Crystal; Symmetry; Method; Result
NbMnC2; P-6m2; PBE; "G 145 GPa; tensile modulus 376 GPa"
TlCoMn3O8; R-3m; HSE06; calculated band-gap energy 2.9 eV
FeCrVO7; P1; r²SCAN+U; volume 13 Å3/atom
FeTaSe3; C2/m; r²SCAN+rVV10; volume 23 Å3/atom